Simulation summary

rhombohedral Hg$_{2}$Cd$_{3}$S$_{4}$Te (R3m, no. 160), +1.5% equibiaxial strain in (10$\bar{1}$0) by r²SCAN → calculated band gap E$_{g}$ 0.00 eV
tetragonal UNiSb$_{2}$ (P4/nmm, no. 129) by HISS (remark: not the ground state) → net magnetic moment μ 0.45 Bohr magnetons per atom
tetragonal Fe$_{3}$PdNi$_{12}$ (P4/mmm, no. 123), shear strain of +3% between the [001] and [110] directions by PBEsol+DMFT → largest long-lived d-shell local moment in the paramagnetic state 2.533 Bohr magnetons, highest instantaneous on-site magnetic moment of the d electrons 2.754 Bohr magnetons
rhombohedral TaNb$_{2}$W$_{4}$Ti (R$\bar{3}$m, no. 166) by MACE-MPA-0 (machine-learned potential) → isotropic shear modulus μ (Hill approximation) 79.65 GPa, Hill-averaged Young's modulus 215.8 GPa, elastic tensor component C$_{11}$ 349.7 GPa, elastic tensor component C$_{12}$ 186.7 GPa, elastic tensor component C$_{13}$ 207.3 GPa, elastic tensor component C$_{33}$ 320.1 GPa
trigonal V$_{2}$Sn$_{3}$S$_{6}$Se$_{4}$ (P3m1, no. 156) by LDA (remark: doubtful: the cells may differ in a second way, such as a distortion that only some of them made, so their differences needn't come from the stated change) → density of states within about 0.4 eV of the Fermi energy 0.411 states/eV per atom
trigonal CdHgZnTe$_{3}$ (P3m1, no. 156) by r²SCAN → bulk modulus B$_{0}$ 43 GPa
C14 YOs2 (P63/mmc), +3.6% biaxial strain in the (0001) plane by PET-OMAD-S (machine-learned potential) → volume per atom 18.0 A^3/atom
CaPdGa4 (Cmcm) by PBEsol → formation enthalpy -0.55 eV atom⁻¹